Simulation summary

Calculations on a neutral Ga vacancy (site 1 of 2) in SrGa4O7 [Pmn21] (48-atom cell) with PBEsol0 yield a calculated HOMO-LUMO energy gap ΔE<sub>HL</sub> of 3.381 eV, a net spin magnetization integrated over the cell of 1 μ_B and a highest spin moment of any atom of 0.780 μ_B.

With HSE06 hybrid DFT, we obtain for a phosphorus-for-arsenic substitution (P<sub>As</sub>) (next to 1 Ga and 3 In) in GaIn<sub>6</sub>As<sub>3</sub>Sb<sub>4</sub> [P1] (1 in 6) a calculated HOMO-LUMO energy gap ΔE<sub>HL</sub> of 0.084 eV.

Calculations on a neutral Ta vacancy in SrTaNO2 [P4mm] (30-atom cell) with DD-RSH-CAM yield a calculated HOMO-LUMO energy gap ΔE<sub>HL</sub> of 1.859 eV and a highest spin moment of any atom of 2.537 μ_B.

Calculations on a nickel-for-boron substitution (Ni<sub>B</sub>) in wurtzite BP (1 in 36) with GGA-PBEsol (remark: doubtful: the moment doesn't fit the electron count, so bands are partly filled on this k-mesh) yield a calculated HOMO-LUMO energy gap ΔE<sub>HL</sub> of 0.000 eV.

With r2SCAN meta-GGA, we obtain for a tin-for-sulfur substitution (Sn<sub>S</sub>) in stannite-type ZnCu<sub>2</sub>GeS<sub>4</sub> (25% Sn) a calculated HOMO-LUMO energy gap ΔE<sub>HL</sub> of 0.000 eV.

Calculations on As substituting for Te in Mg2SiTe4 [I-42m] (1 in 20) with GGA-PBEsol yield a calculated HOMO-LUMO energy gap ΔE<sub>HL</sub> of 0.392 eV.

Calculations on an arsenic-for-sulfur substitution (As<sub>S</sub>) (site 7 of 7) in Zn<sub>6</sub>MgS<sub>7</sub> [R3m] (1 in 21) with HSE06 hybrid DFT (remark: doubtful) yield a calculated HOMO-LUMO energy gap ΔE<sub>HL</sub> of 0.965 eV.

Calculations on a gallium-for-indium substitution (Ga<sub>In</sub>) (site 1 of 7) in In<sub>7</sub>As<sub>2</sub>Sb<sub>5</sub> [P1] (1 in 14) with r²SCAN+rVV10 yield a calculated HOMO-LUMO energy gap ΔE<sub>HL</sub> of 0.000 eV.

Calculations on a ruthenium-for-niobium substitution (Ru<sub>Nb</sub>) (6-fold site) in hexagonal perovskite Nb<sub>4</sub>Ba<sub>5</sub>O<sub>15</sub> (1 in 4) with PBEsol0 yield a calculated HOMO-LUMO energy gap ΔE<sub>HL</sub> of 3.055 eV, a net spin magnetization integrated over the cell of 3 μ_B and a highest spin moment of any atom of 1.760 μ_B.

With TPSSh, we obtain for a neutral gallium-on-indium antisite defect (Ga<sub>In</sub>) (next to 4 As) in GaIn<sub>3</sub>As<sub>3</sub>Sb [Amm2] (32-atom cell) a calculated HOMO-LUMO energy gap ΔE<sub>HL</sub> of 0.157 eV.

With r2SCAN meta-GGA, we obtain for a neutral Zr-on-Li antisite in LiZrPdIn [F-43m] (32-atom cell) a calculated HOMO-LUMO energy gap ΔE<sub>HL</sub> of 0.000 eV.

With r²SCAN+rVV10, we obtain for a neutral tungsten vacancy (V<sub>W</sub>) (site 1 of 3) in WSe<sub>2</sub> [P-6m2] (36-atom cell) a calculated HOMO-LUMO energy gap ΔE<sub>HL</sub> of 0.000 eV.

Calculations on a cesium-for-barium substitution (Cs<sub>Ba</sub>) in RuLaBa<sub>2</sub>O<sub>6</sub> [P-1] (1 in 6) with HSE06 hybrid DFT (remark: not the ground state) yield a calculated HOMO-LUMO energy gap ΔE<sub>HL</sub> of 0.531 eV, a net spin magnetization integrated over the cell of 8 μ_B and a highest spin moment of any atom of 1.863 μ_B.

With HISS, we obtain for Hf substituting for Nb (6-fold site) in Ba2Nb2O7 [Cmc21] (1 in 8) a calculated HOMO-LUMO energy gap ΔE<sub>HL</sub> of 2.658 eV, a net spin magnetization integrated over the cell of 1 μ_B and a highest spin moment of any atom of 0.539 μ_B.

With r²SCAN+SOC, we obtain for a neutral arsenic vacancy (V<sub>As</sub>) (site 1 of 6) in Ga<sub>8</sub>PAs<sub>6</sub>Sb [Pm] (32-atom cell) a calculated HOMO-LUMO energy gap ΔE<sub>HL</sub> of 0.000 eV.

Calculations on the neutral oxygen self-interstitial (O<sub>i</sub>) in VKS<sub>2</sub>O<sub>8</sub> [R-3] (36-atom cell) with PBEsol0 yield a calculated HOMO-LUMO energy gap ΔE<sub>HL</sub> of 1.607 eV, a net spin magnetization integrated over the cell of 4 μ_B and a highest spin moment of any atom of 1.597 μ_B.

Calculations on the neutral sulfur self-interstitial (S<sub>i</sub>) in AgPd<sub>3</sub>S<sub>4</sub> [P4<sub>2</sub>/m] (32-atom cell) with GGA-PBEsol yield a calculated HOMO-LUMO energy gap ΔE<sub>HL</sub> of 0.000 eV.

With HSE06 hybrid DFT, we obtain for an arsenic-for-sulfur substitution (As<sub>S</sub>) in HfS<sub>2</sub> [I4<sub>1</sub>/amd] (1 in 16) (remark: doubtful: the moment doesn't fit the electron count, so bands are partly filled on this k-mesh) a calculated HOMO-LUMO energy gap ΔE<sub>HL</sub> of 0.000 eV, a net spin magnetization integrated over the cell of 0.500 μ_B and a highest spin moment of any atom of 0.145 μ_B.

With GGA-PBEsol, we obtain for CoRaO<sub>6</sub>At [P312] a calculated HOMO-LUMO energy gap ΔE<sub>HL</sub> of 0.439 eV.

Calculations on In substituting for Al (next to 1 N) in Ga2AlNP2 [P3m1] (25% In) with GGA-PBEsol yield a calculated HOMO-LUMO energy gap ΔE<sub>HL</sub> of 0.000 eV.

With r²SCAN+D3(BJ)-ATM, we obtain for a neutral Ga vacancy (site 7 of 7) in Ga7P3Sb4 [Cm] (42-atom cell) a calculated HOMO-LUMO energy gap ΔE<sub>HL</sub> of 0.000 eV.

With SCAN+rVV10, we obtain for AlGa<sub>2</sub>In<sub>3</sub>GeSb<sub>5</sub> [Fmm2] (far pair) a calculated HOMO-LUMO energy gap ΔE<sub>HL</sub> of 0.000 eV.

Calculations on a magnesium-for-vanadium substitution (Mg<sub>V</sub>) in V<sub>2</sub>ZnO<sub>6</sub> [C2] (1 in 8) with HSE06 hybrid DFT yield a calculated HOMO-LUMO energy gap ΔE<sub>HL</sub> of 1.452 eV, a net spin magnetization integrated over the cell of 3 μ_B and a highest spin moment of any atom of 1.041 μ_B.

Calculations on a vanadium-for-tungsten substitution (site 2 of 2) in MoWS<sub>3</sub>Se [P-6m2] (1 in 6) with DFT-LDA yield a calculated HOMO-LUMO energy gap ΔE<sub>HL</sub> of 0.000 eV.